First-principles data

[LAK] intermetallic Mg2NiCu3 (space group R-3m): density of states within about 0.2 eV of the Fermi level = 0.342 states/eV per atom
[TM] zirconium vanadium boride ZrV2B2 (space group I4/mmm): density of states within about 0.2 eV of the Fermi level = 0.501 states/eV per atom
[vdW-DF] intermetallic ZrCu2Ni2Ga (space group Imm2), biaxial ε∥ = +1%, (001) plane: density of states within about 0.2 eV of the Fermi level = 0.724 states/eV per atom
[BLYP] Ni2In3 (space group P-3m1), -1% biaxial strain in the (11-20) plane: density of states within about 0.2 eV of the Fermi level = 0.337 states/eV per atom
[PBEsol+SOC] Rh4Eu2AsP3 (space group Amm2) (remark: doubtful): density of states within about 0.2 eV of the Fermi level = 1.116 states/eV per atom
[revTPSS] ZrTa2W3 (space group P4/mmm): density of states within about 0.2 eV of the Fermi level = 0.975 states/eV per atom
[HSE06] copper telluride Cu3Te2 (space group P4mm): density of states within about 0.2 eV of the Fermi level = 0.311 states/eV per atom
[r2SCAN] intermetallic Pt7Al (space group Fm-3m), lattice parameters set to Ir7Al values (remark: doubtful): density of states within about 0.2 eV of the Fermi level = 0.937 states/eV per atom